DFT results

Crystal, Symmetry, Case, Functional, Remark, Result
weberite-type Y3TaO7, C2221, -, OFR2, -, heat of formation -3.54 eV/atom
Ag3Au3Cu, Imm2, -, DFT (PBEsol), -, transverse sound velocity v_t of the polycrystalline aggregate 1.485 km/s; Debye temperature from elastic constants 198.2 K
La3SnO3, C2/m, -, HSE03, "doubtful: the average over energy may be far from the value at the Fermi level itself, and can even change the other way", electronic DOS in a window of about ±0.4 eV centered on the Fermi energy 0.185 states/eV per atom
Zr2Ti3Si4, P21/c, "Ga substituting for Si (next to 1 Si, 5 Ti and 3 Zr), 1 in 16", vdW-DF-C09, doubtful: it includes the strain energy of another functional's geometry, energy of substitution 1.01 eV